Calculated properties

r2SCAN on HSE06 geometries gives Ti_Zr-Ge_Zr in m-ZrO₂ (charge +1, spin 1/2, about C1 symmetry, nucleus: O with 1 Ge at 1.88 Å, 2 Zr at 2.26 to 2.77 Å and 1 Ti at 2.44 Å, 2.3 Å from the atom with the most spin) (remark: a lower, rearranged state exists; in a test radical the isotropic part was over 25% off the all-electron value) an isotropic ¹⁷O hyperfine coupling a of -59.6 MHz and an axial ¹⁷O hyperfine coupling b (A∥ = a + 2b) of -41.7 MHz. r2SCAN molecular dynamics predicts that one impact of a neutral 25 eV Cl atom on bare Ru(0001) (incident along the normal, on a line that passes 0.77 Å from Ru at the top and 1.30 Å from Ru 2.0 Å below the top, slab at 0 K) (remark: one trajectory, not a mean) has a kinetic energy of the atoms that stay (at the run's end, after 156 fs) of 5.89 eV, a gain in potential energy (at the run's end, after 156 fs) of 7.77 eV and an energy carried off by the damping that stands for the surrounding solid (at the run's end, after 156 fs) of 1.20 eV. RPBE//r2SCAN+rVV10 gives the reaction O-ZrCl3* + H2O → O-ZrCl2(OH)* + HCl (co-reactant's ligand exchange; following O-H* + ZrCl4 → O-ZrCl3* + HCl; the grafted Zr is bonded to one O and two OH of the surface) on α-Al₂O₃(0001) hydroxylated to 15.3 bridging OH/nm² (lateral cell size 1.37 nm²) (remark: r2SCAN+rVV10 missed its lab check on barriers) an activation barrier (largest rise from a minimum to a saddle) of 0.65 eV, a transition-state energy (relative to the separated reactants) of 0.32 eV, a reverse barrier (largest rise from a minimum to a saddle) of 0.18 eV and an overall barrier (largest rise from any state to a later one, desorption included) of 0.65 eV. ωB97M-V/C-PCM//B3LYP-D4 gives the H₂SO₄-facilitated splitting of the Si–N linkage of Si(OH)₃-N(SiH₃)₂ (a molecular model of silicon nitride) by water in aqueous media (associative mechanism, 3 additional explicit waters, preformed etchant complex at 1 mol/L) (remark: this method missed its lab check) a Gibbs energy of the product complex relative to the separated reactants (25 °C) of -20.2 kJ/mol.